Hg2SCN (C2/m); r2SCAN+D4; calculated band gap 0.9 eV
TeO2 (#26); DFT-HSE06; calculated band gap 4.3 eV [measured: TeO2 (amorphous): optical gap = 3.79 eV (UV optical absorption)]